Computed values

- fluorinated monoclinic HfO2(001), with 7.6 bridging F per nm², surface Hf atom (bonded to 4 O and 2 F, and to N of the adsorbate; 0.9 Å below the adsorbate-free surface's top heavy atom) beside intact adsorbed SiMe2(NMe2)2, coverage 0.95 per nm²: HSE06 ΔSCF on r²SCAN+rVV10 geometries (remark: its lab check passed, but had no case like this; one of several forms of this termination; the surface is metastable, as it has a lower form; its calibration, in a metal, may not carry over; less sure for a transition metal in a compound) core-level Hf 4f7/2 binding energy (from the vacuum level of the adsorbate-free surface, calibrated to one measured line) 22.71 eV